Computed values

Within DFT-r2SCAN, Ag2GaSn (P4/mmm) is found to have a states at the Fermi level per eV per atom of its element (Ag 4d) of 0.050, a states at the Fermi level per eV per atom of its element (Ga 4s) of 0.13, a states at the Fermi level per eV per atom of its element (Ga 4p) of 0.32, a states at the Fermi level per eV per atom of its element (Sn 5s) of 0.083 and a states at the Fermi level per eV per atom of its element (Sn 5p) of 0.39.
Within DFT-r2SCAN, CaNaP₂Pt₂ (Pmc2₁) is found to have a states at the Fermi level per eV per atom of its element (Ca 3d) of 0.17, a states at the Fermi level per eV per atom of its element (Pt 5d) of 0.28 and a states at the Fermi level per eV per atom of its element (P 3p) of 0.49.
La₂SrTe₃ (Immm) was studied in r2SCAN+rVV10, where its states at the Fermi level per eV per atom of its element (Sr 4d) equals 0.30, its states at the Fermi level per eV per atom of its element (La 5d) equals 0.98, its states at the Fermi level per eV per atom of its element (La 4f) equals 0.20, its states at the Fermi level per eV per atom of its element (Te 5s) equals 0.003 and its states at the Fermi level per eV per atom of its element (Te 5p) equals 0.062.
Ag₅Sc₆ (Immm) was studied in DFT-r2SCAN, where its states at the Fermi level per eV per atom of its element (Sc 3d) equals 0.98 and its states at the Fermi level per eV per atom of its element (Ag 4d) equals 0.064.
C₃Ge₃Nb₄V₂ (C2/c) was studied in DFT-r2SCAN, where its states at the Fermi level per eV per atom of its element (Nb 4d) equals 0.52, its states at the Fermi level per eV per atom of its element (V 3d) equals 1.07, its states at the Fermi level per eV per atom of its element (Ge 4s) equals 0.032, its states at the Fermi level per eV per atom of its element (Ge 4p) equals 0.21 and its states at the Fermi level per eV per atom of its element (C 2p) equals 0.077.
La₂Ni₄PdSb₃ (P4̄m2) was studied in DFT-r2SCAN, where its states at the Fermi level per eV per atom of its element (La 5d) equals 0.59, its states at the Fermi level per eV per atom of its element (La 4f) equals 0.091, its states at the Fermi level per eV per atom of its element (Ni 3d) equals 0.73, its states at the Fermi level per eV per atom of its element (Pd 4d) equals 0.39, its states at the Fermi level per eV per atom of its element (Sb 5s) equals 0.021 and its states at the Fermi level per eV per atom of its element (Sb 5p) equals 0.38.
CaCu2GeSi (I4mm) was studied in DFT-r2SCAN, where its states at the Fermi level per eV per atom of its element (Ca 3d) equals 0.23, its states at the Fermi level per eV per atom of its element (Cu 3d) equals 0.12, its states at the Fermi level per eV per atom of its element (Ge 4s) equals 0.036, its states at the Fermi level per eV per atom of its element (Ge 4p) equals 0.40 and its states at the Fermi level per eV per atom of its element (Si 3p) equals 0.35.
ordered Ba₀.₂₅Sr₀.₇₅Al₂ (R3m) was studied in DFT-r2SCAN, where its states at the Fermi level per eV per atom of its element (Ba 5d) equals 0.49, its states at the Fermi level per eV per atom of its element (Sr 4d) equals 0.45 and its states at the Fermi level per eV per atom of its element (Al 3p) equals 0.39.